DFT results

Task: estimate the GFN1-xTB (tight binding) result for α-Si3N4 ([0001] axis strained by -1.5%, remaining dimensions unchanged).
Answer: conduction-band effective mass 0.84 m_e
As measured, Si3N4 (amorphous) has an electron mass of 0.5 m_e (film, approximate value).